La substituting for Hf at the 180° domain wall on (010) in ferroelectric orthorhombic (Pca2_1) HfO2 (with the tetragonal pattern reversed and the polar layers in register, which is locally Pbca, at -2% biaxial strain across the polar axis, charge -1, defect at (0, 0, 0) of the non-polar parent's cell, one defect per 52 Å² of wall) was studied in r2SCAN+rVV10, where its shortest bond of La (at its best place at the wall) equals 2.21 Å, its Bader charge of La (at its best place at the wall) equals 2.13 e, its shortest bond of La (in its preferred domain) equals 2.20 Å and its Bader charge of La (in its preferred domain) equals 2.13 e.